RhGe4 [P3121], Pb substituting for Ge (site 1 of 3), 1 in 24
functional: r²SCAN
substitutional energy: 0.8 eV

Sn2Ge5Se2Te5 [Cm], S substituting for Se (next to 6 Ge), 1 in 6
functional: PBEsol
substitutional energy: 0.0 eV

In4GaP3Sb2 [F222], Bi substituting for Sb, 1 in 6
functional: optB88-vdW
remark: doubtful: it includes the strain energy of another functional's geometry
substitutional energy: 0.5 eV

tetragonal Ni2PdS4 [I4_1/amd], Co-on-Ni substitution (Co_{Ni}), 1 of 8 replaced
functional: MACE-MPA-0 (machine-learned potential)
substitutional energy: -0.3 eV

rocksalt lead monoselenide, Y-on-Pb substitution (Y_{Pb}), 1 of 16 replaced
functional: optB88-vdW
remark: doubtful: it includes the strain energy of another functional's geometry
substitutional energy: -2.8 eV

B8 aluminium arsenide, Hg-on-Al substitution (Hg_{Al}), 1 of 18 replaced
functional: MACE-MPA-0 (machine-learned potential)
substitutional energy: 1.6 eV

La8Ge5Sn [I-4], As substituting for Ge (site 1 of 2), 1 in 10
functional: r2SCAN+SOC
substitutional energy: -1.4 eV

tetragonal SnTe3 [P4/mmm], Bi-on-Sn substitution (Bi_{Sn}), 1 of 8 replaced
functional: PET-OMat-S (machine-learned potential)
substitutional energy: 0.4 eV

InNbO4 [P2/c], Pt substituting for In, 1 in 8
functional: PBEsol
substitutional energy: 4.3 eV

trigonal BaLa2Se3 [P-3m1], Cl-on-Se substitution (Cl_{Se}) (next to 3 Ba and 3 La), 1 of 12 replaced
functional: SevenNet-0 (machine-learned potential)
substitutional energy: 0.4 eV

tetragonal Ag3Y4Zn [P4/mmm], Au-on-Zn substitution (Au_{Zn}), 1 of 4 replaced
functional: PBEsol
substitutional energy: -1.0 eV

NiO [R-3m], Re substituting for Ni, 1 in 14
functional: PBEsol
substitutional energy: 2.5 eV